Computed values

According to r2SCAN molecular dynamics, the recoil ejection of H from the surface of hydroxylated monoclinic HfO2(-111) with 2.3 terminal OH and 2.3 bridging OH per nm² (single trajectory, topmost H bonded to 1 surface O atom and given 5.892 eV of kinetic energy along the outward normal, 1.31 nm² supercell, T = 0 K) has a restoring force on the hydrogen atom at t = 1.69 fs of 5.39 eV/Å, a restoring force on the hydrogen atom at t = 3.93 fs of 4.82 eV/Å, a restoring force on the hydrogen atom at t = 8.69 fs of 0.80 eV/Å, a restoring force on the hydrogen atom at t = 16.61 fs of 0.01 eV/Å and a restoring force on the hydrogen atom at t = 24.5 fs of 0.02 eV/Å.
At the r2SCAN molecular dynamics level, the recoil ejection of H from the surface of OH,H-passivated GaAs(110) (1 OH per outermost Ga, 1 H per outermost As) (single trajectory, topmost H bonded to 1 surface O atom and given 6.189 eV of kinetic energy along the outward normal, 1.35 nm² supercell, T = 0 K) shows a restoring force on the hydrogen atom at t = 1.63 fs of 5.07 eV/Å, a restoring force on the hydrogen atom at t = 3.69 fs of 4.68 eV/Å, a restoring force on the hydrogen atom at t = 7.06 fs of 1.41 eV/Å, a restoring force on the hydrogen atom at t = 12.51 fs of 0.31 eV/Å and a restoring force on the hydrogen atom at t = 19.84 fs of 0.06 eV/Å.
According to r2SCAN molecular dynamics, the recoil ejection of H from the surface of (0001)-oriented beta-Si3N4 with 6.0 OH plus 6.0 NH per nm² of surface (single trajectory, H bonded to 1 surface N atom and 0.69 Å lower than the highest atom, given 5.403 eV of kinetic energy along the outward normal, 1.50 nm² supercell, T = 0 K) has a restoring force on the hydrogen atom at t = 38.53 fs of 0.02 eV/Å.